DFT results

According to SCAN, monoclinic SiGeS2Se2 in P21 (remark: doubtful: it includes the strain energy of another functional's geometry) has a formation energy referenced to the P21/c phases of SiSSe and GeSSe of -1.08 meV atom⁻¹. At the DFT-PBEsol level, orthorhombic zinc metagermanate (ZnGeO3) in Amm2 (under uniaxial strain of +2% in the [010] direction) shows a volume of 14 Å³ per atom. According to SevenNet-0 (machine-learned potential), tetragonal ZrRuNiSi2 in I-4m2 has a K0 of 171 GPa. At the r2SCAN+D3(BJ) level, 2H-niobium disulphide in P63/mmc ((0001) plane strained biaxially by +2.4%) shows a lowest ω_opt(Γ) (< 0 if imaginary) of 33.78 cm⁻¹. According to DFT-r2SCAN, hexagonal Ca2PtAuP2 in P-6m2 has a ΔEf of -1.1 eV per atom. According to PET-OMat-S (machine-learned potential), triclinic Cu2GaAlSe2S2 in P1 has a ΔEf of -0.6 eV per atom. According to r2SCAN+rVV10, cubic Pt7Ni in Fm-3m (biaxially strained by +2% in the (001) plane, cell otherwise fixed) (remark: doubtful) has a magnetization M of 0.4 Bohr magnetons per atom. According to r2SCAN+D3(BJ), tetragonal CsMgTlF4 in I4mm has a lowest ω_opt(Γ) (< 0 if imaginary) of 44.68 cm⁻¹, a one-third of the trace of the high-frequency dielectric tensor of 2.720, an orientationally averaged refractive index in the long-wavelength limit of 1.649 and a signed birefringence (nε − nω) of -0.051. According to SevenNet-0 (machine-learned potential), monoclinic BaSrZnTeO6 in Cm (remark: doubtful: the cell and its end members may not have kept one structure) has a formation energy referenced to the C2/m phases of Sr2ZnTeO6 and Ba2ZnTeO6 of 13.19 meV atom⁻¹. According to DFT-PBEsol, Be2SnGeP4 in I-4 has an effective mass of electrons of 0.33 m₀. At the HSEsol level, tetragonal Nb5Ru in P4/mmm shows a density of states N(E) averaged over approximately EF ± 0.2 eV of 0.646 states/eV per atom. At the DFT-PBEsol level, tetragonal BaYSb in P4/nmm shows a ΔEf of -0.8 eV per atom. At the DFT (LDA) level, Pb2Zn2STe2Se in Pm (remark: doubtful: it includes the strain energy of another functional's geometry) shows a ΔEf of -0.3 eV per atom. According to DFT-PBEsol, In2Ga3AsBi4 in R3m has a volume of 32 Å³ per atom. According to mTASK, rhombohedral InBiTe2 in R3m has a mh* (harmonic average over directions) of 0.146 m₀. According to DFT (LDA), rhombohedral B12SiC in R3m (remark: doubtful: it includes the strain energy of another functional's geometry) has a formation energy referenced to the R-3m phases of B6C and B6Si of -21.91 meV atom⁻¹. According to HISS, tetragonal MgCdSi2P4 in I-4 ((001) plane strained biaxially by +1.2%) has a calculated energy band gap of 2.3 eV. According to DFT-PBEsol, orthorhombic Ag4Ni in Fmmm has a density of states N(E) averaged over approximately EF ± 0.4 eV of 0.704 states/eV per atom and a highest zone-center phonon frequency of the computed cell of 222.2 cm⁻¹. At the DFT-PBEsol level, tetragonal yttrium dicarbide in I4/mmm ((001) plane strained biaxially by +2%) (remark: without LO-TO splitting) shows a highest phonon wavenumber at q = 0 (without LO–TO splitting) of 1655 cm⁻¹. According to DFT-HSE06, monoclinic ZrTiN2 in C2/m has a volume of 11 Å³ per atom. According to DFT-r2SCAN, rhombohedral CsRb2Au3As2 in R-3m (remark: doubtful) has an effective mass of electrons of 0.34 m₀. At the DFT-PBEsol level, tetragonal LaScO2Te in I4mm (remark: without LO-TO splitting) shows a highest phonon wavenumber at q = 0 (without LO–TO splitting) of 473 cm⁻¹. According to DFT-HSE06, TiMo2Si2C5 in P3m1 has a volume of 12 Å³ per atom. According to DFT-PBEsol, rhombohedral calcium zirconium oxide (CaZrO3) in R3c has a lowest ω_opt(Γ) (< 0 if imaginary) of 176.4 cm⁻¹, a one-third of the trace of the high-frequency dielectric tensor of 4.526, an average κL at 300 K of 8.127 W/m-K, a phonon thermal conductivity κph in the plane normal to c at 300 K of 8.220 W/m-K, a κph ∥ c at 300 K of 7.943 W/m-K and a direction-averaged lattice contribution to the thermal conductivity at 300 K with every element isotopically pure of 8.193 W/m-K. As measured, CaZrO3 (Pnma) has a thermal conductivity of 4.6 W/(m K) (commercial dielectric ceramic grade).